1. Ba4I5P(010) surface [C2/m, no. 12], 9.7 Å thick layer: HSE12s ionization potential 4.3 eV
2. Ca3In4Mg [P4/mmm, no. 123]: HSE06 (remark: doubtful: it includes the strain energy of another functional's geometry) E_form -0.4 eV atom⁻¹
3. Ni2Si2Zr [I4/mmm, no. 139], tin incorporated on the silicon sublattice, 1/10 substitution: optB86b-vdW (remark: doubtful: it includes the strain energy of another functional's geometry) ΔE_sub 1.8 eV
4. Ba2Mg17 [R-3m, no. 166], neutral magnesium monovacancy (10-fold site), Ba-rich environment, 38 atoms per supercell: PBEsol+D3(BJ) (remark: doubtful: it includes the strain energy of another functional's geometry) defect formation energy 1.2 eV
5. IrPtSn4(101) surface [P4/mmm, no. 123], 14.8 Å thick layer: r2SCAN avg. NN distance rNN 2.747 Å, film thickness measured between the outermost atomic centers 12.99 Å, shortest interatomic distance d_min 2.681 Å
6. B3Cd5ClO9 [Cm, no. 8], neutral oxygen monovacancy (site 3 of 5), vs. pure elements, 36 atoms/cell: r2SCAN defect formation energy 5.0 eV
7. La4PdRh [P4/mcc, no. 124]: WC average DOS within approximately ±0.4 eV of the Fermi level 1.194 states/eV per atom
8. PtZnIn, (110) film, about 11 Å thick, with Ga for the outermost In: HISS computed VBM–CBM gap 0.0 eV
9. Hf2TaNbGe2 [Immm], Zr substituting for Hf, 1 in 10: r2SCAN length of lattice vector a 3.828 Å, lattice constant b 3.877 Å, lattice parameter c 14.77 Å, average bond length at the dopant site (5 nearest neighbors) 2.795 Å, volume change per atom 0.222 %
10. CaPtSi [P213, no. 198]: r2SCAN average DOS within approximately ±0.4 eV of the Fermi level 0.246 states/eV per atom, Voigt–Reuss–Hill shear modulus 21.48 GPa, Young's modulus (Voigt–Reuss–Hill average) 59.79 GPa, c11 106.3 GPa, c12 84.48 GPa, c44 33.72 GPa
11. beta1-trinickel silicide, sodium incorporated on the silicon sublattice, 1/8 substitution: r²SCAN-L (remark: doubtful: the cells may be in different spin or electronic states, so their differences needn't come from the stated change) average DOS within approximately ±0.4 eV of the Fermi level 0.727 states/eV per atom
12. Ni2Zn2Ge, (10-10) film, about 14 Å thick (on the ordered crystal's own axes): r2SCAN work function Φ 4.4 eV
13. antiperovskite Ba3OSn [Pm-3m, no. 221], arsenic incorporated on the oxygen sublattice, 1/8 substitution: r2SCAN length of lattice vector a 5.564 Å, average bond length at the dopant site (6 nearest neighbors) 2.985 Å, volume change per atom 5.464 %
14. In3Te4 [R-3m, no. 166], strontium incorporated on the indium sublattice (site 1 of 2), 1/12 substitution: SevenNet-0 (machine-learned potential) (remark: doubtful: it includes the strain energy of another functional's geometry) ΔE_sub -2.3 eV
15. ordered MgSe0.25Te0.75(11-20) surface [R3m, no. 160], 6.7 Å thick layer: PBEsol+D3(BJ) conduction band minimum below the vacuum level 3.1 eV
16. Cr2GeMnSe6 [R3, no. 146]: LDA average DOS within approximately ±0.4 eV of the Fermi level 0.365 states/eV per atom, spin polarization around the Fermi energy 58.12 %, maximum local spin moment 3.954 μB
17. Cd5Se5TeZn [P3, no. 143], neutral tellurium on the cadmium site (site 3 of 3), vs. pure elements, 36 atoms/cell: r2SCAN defect formation energy 3.1 eV
18. Fe12Sc [I4/mmm, no. 139], chromium incorporated on the iron sublattice (site 3 of 3), 1/24 substitution: r2SCAN (remark: doubtful) average DOS within approximately ±0.4 eV of the Fermi level 0.590 states/eV per atom, spin polarization around the Fermi energy -27.14 %, total spin moment per cell 51.32 μB, maximum local spin moment 2.880 μB
19. CdHgS2, (100) film, about 10 Å thick ({110} on the underlying cubic axes): PBEsol computed VBM–CBM gap 0.9 eV
20. NaLa2TaO6 [R3], neutral Na-on-La antisite (site 1 of 2), 30-atom cell: PBEsol total spin moment per cell 2 μB
21. Co3Ni(0001) surface [P63/mmc, no. 194], 7.9 Å thick layer: HISS (remark: doubtful: the cells may be in different spin or electronic states, so their differences needn't come from the stated change) average DOS within approximately ±0.2 eV of the Fermi level 0.233 states/eV per atom, spin polarization around the Fermi energy -5.57 %, maximum local spin moment 2.155 μB
22. Al7Co2Fe2(010) surface [C2/m, no. 12], 3.7 Å thick layer: PBEsol total magnetic moment per atom 0.5 μ_B/atom
23. ordered Ge0.5Si0.5C(100) surface [Ama2, no. 40], 13.2 Å thick layer: r2SCAN avg. NN distance rNN 1.710 Å, film thickness measured between the outermost atomic centers 13.09 Å, shortest interatomic distance d_min 1.272 Å
24. Pu2O3 [P-3m1], neutral Pu vacancy, 30-atom cell, O-rich: SevenNet-l3i5 (machine-learned potential) defect formation energy -4.4 eV